Computed values

A phosphorus dopant on a carbon site (site 3 of 3) in TaNb5C6 [#164] (1 in 24) was studied in r²SCAN+SOC (remark: doubtful: it includes the strain energy of another functional's geometry), where its substitution energy equals 1.33 eV.
Within N12, a hafnium dopant on a tantalum site (14-fold site) in Ta4Mo3 [#139] (1 in 20) (remark: doubtful: it includes the strain energy of another functional's geometry) is found to have a substitution energy of 0.48 eV.
Within GGA-PBEsol, a germanium dopant on a gallium site in SrMgZnGa2 [#119] (1 in 10) is found to have a substitution energy of -0.36 eV.
A nickel dopant on a rhodium site in InRhF6 [#148] (1 in 4) was studied in WC (remark: doubtful: it includes the strain energy of another functional's geometry), where its substitution energy equals -0.49 eV.